formula, functional, remark, 0 K thermochemical limit for the reaction [eV]
gas-phase dissociative ionization e⁻ + PMe2(OiPr) → PMe(OiPr) + CH3⁺ + 2 e⁻, ωB97M-V//ωB97X-D3(BJ), not checked against measurements, 12.79
reaction MoF5(SH)(g) + e⁻ → MoF4(SH)⁺(g) + F(g) + 2e⁻, CCSD(T)//ωB97X-D3(BJ), not checked against measurements; some of this molecule's thresholds have a large triples correction, 12.70